Calculated properties

| Crystal | Method | Remark | Result |
|---|---|---|---|
| cleavage of the ZrHCl2–H bond in gas-phase ZrH2Cl2 | ωB97M-V//ωB97X-D3(BJ) | not checked against measurements | bond dissociation energy at 0 K 2.99 eV |
| Sn (single atom) / free-standing 1L h-BN with tetravacancy (1 B + 3 adjacent atoms missing) | HSE06+rVV10 on r²SCAN+rVV10 geometries | not checked against measurements; assumes that the spin changes freely | through-sheet diffusion barrier from the deepest site 1.69 eV |